Calculated properties

Compound & System & Functional & Result \\
\hline
transition state of the gas-phase oxygen transfer Ru(C6H6) + N2O → RuO(C6H6) + N2 & step 2 of 2 along the triplet reaction coordinate & ωB97X-D3(BJ) & N-O bond length (bond that breaks during the reaction) 1.55 Å; Mayer bond order for the nitrogen–oxygen bond that undergoes cleavage in the reaction 0.75; Ru–O separation for the bond created by the reaction 1.98 Å; Mayer bond order of the Ru–O bond formed in the reaction 0.67 \\
gaseous ClNO⁻ & doublet, in loosely held pieces, anion of: nitrosyl chloride & ωB97X-D3(BJ) & distance between N and O 1.150 Å; distance between N and Cl 2.882 Å; Cl–N–O angle 105 ° \\